DFT results

1. HfTiVN₃ (space group P3m1, trigonal): PET-MAD-S 1.6 (machine-learned potential) energy of formation -1.70 eV/atom
2. Sn₅C₄Ge (space group R3m, rhombohedral): SCAN (remark: doubtful: it includes the strain energy of another functional's geometry) energy of formation 0.82 eV/atom